First-principles data

Calculations on La2MgGa2O7 (P-421m) with DFT-r2SCAN yield a calculated Eg of 4.15 eV.
Calculations on In2ZrI6 (P21/c) with DFT-HSE06 yield a calculated Eg of 1.86 eV.
With HSE06+D3, we obtain for indium oxyiodide (Pmmn) a calculated Eg of 2.21 eV.
Calculations on Nb2Sn5 (P-1) with DFT-r2SCAN yield a calculated Eg of 0.00 eV.